Simulation summary

Pb$_{3}$Sn$_{3}$S$_{2}$Se$_{4}$ (P$\bar{3}$m1) was studied in r²SCAN, where its ΔH$_{f}$ equals -0.5 eV/atom.

Within r²SCAN+rVV10, Pb$_{5}$CdS$_{3}$Te$_{3}$ (P3m1) is found to have a ΔH$_{f}$ of -0.6 eV/atom.

Cd$_{2}$ZnC$_{10}$N$_{4}$O$_{8}$H$_{14}$Cl$_{4}$ (P$\bar{1}$) was studied in r²SCAN, where its ΔH$_{f}$ equals -0.7 eV/atom.

Within DFT-LDA, Cr$_{3}$Fe$_{5}$ (Cmmm) (remark: doubtful) is found to have a ΔH$_{f}$ of 0.0 eV/atom.

Within HSE, Pb$_{2}$CdSnTe$_{4}$ (R3m) (remark: doubtful: it includes the strain energy of another functional's geometry) is found to have a ΔH$_{f}$ of -0.4 eV/atom.

ZrMnRh2 (P4/mmm) was studied in GGA-PBEsol, where its ΔH$_{f}$ equals -0.6 eV/atom.

Pb$_{3}$S$_{2}$Se (P6$_{3}$/mmc) was studied in vdW-DF3-opt1 (remark: doubtful: it includes the strain energy of another functional's geometry), where its ΔH$_{f}$ equals -0.5 eV/atom.

Within vdW-DF-cx, Sc$_{2}$LiCu$_{2}$ (I4/mmm) (remark: doubtful: it includes the strain energy of another functional's geometry) is found to have a ΔH$_{f}$ of -0.1 eV/atom.

Ti$_{3}$IrPt$_{2}$Si$_{3}$ (P3m1) was studied in MACE-MPA-0 (machine-learned potential), where its ΔH$_{f}$ equals -0.6 eV/atom.

Within GGA-PBEsol, In5C3N (P63mc) is found to have a ΔH$_{f}$ of 0.8 eV/atom.

Within rMS-RPBEl, Ru$_{2}$NiPdSi$_{2}$ (P4/mmm) is found to have a ΔH$_{f}$ of -0.3 eV/atom.

Within GGA-PBEsol, HgPb$_{2}$SnS$_{4}$ (C2/m) is found to have a ΔH$_{f}$ of -0.4 eV/atom.

ZrTa$_{3}$Pt$_{2}$Ge$_{4}$ (P1) (P1 configuration, 44% heteroatomic pairs) was studied in r²SCAN+D3(BJ)-ATM (remark: doubtful: it includes the strain energy of another functional's geometry), where its ΔH$_{f}$ equals -0.5 eV/atom.

Within r²SCAN+SOC, TaAu3 (Fm-3m) is found to have a ΔH$_{f}$ of 0.0 eV/atom.

ZrTiSi (P$\bar{6}$2m) was studied in HSE, where its ΔH$_{f}$ equals -0.9 eV/atom.

Within optB86b-vdW, LiSc$_{4}$Ir$_{2}$ (R$\bar{3}$m) (remark: doubtful: it includes the strain energy of another functional's geometry) is found to have a ΔH$_{f}$ of -0.7 eV/atom.

Within r²SCAN-L, MgLaAgSi2 (I-4m2) is found to have a ΔH$_{f}$ of -0.5 eV/atom.

NbCu$_{3}$ (Fm$\bar{3}$m) was studied in SCAN, where its ΔH$_{f}$ equals 0.1 eV/atom.

Within DFT-LDA, YScZnIn (P-43m) (remark: doubtful: it includes the strain energy of another functional's geometry) is found to have a ΔH$_{f}$ of -0.4 eV/atom.

Within DFT-LDA, HfNbZn6 (P4/mmm) (remark: doubtful: it includes the strain energy of another functional's geometry) is found to have a ΔH$_{f}$ of -0.2 eV/atom.

Hf2TiWNi2Si6 (Cm) was studied in HSE (remark: doubtful: it includes the strain energy of another functional's geometry), where its ΔH$_{f}$ equals -0.4 eV/atom.

Ru$_{4}$CuNi (P3m1) was studied in r²SCAN, where its ΔH$_{f}$ equals 0.2 eV/atom.

Ba4GaTaO8 (Cmmm) was studied in r²SCAN, where its ΔH$_{f}$ equals -3.0 eV/atom.

SnGe$_{5}$Se$_{6}$ (P2/m) was studied in PET-OMat-S (machine-learned potential), where its ΔH$_{f}$ equals -0.2 eV/atom.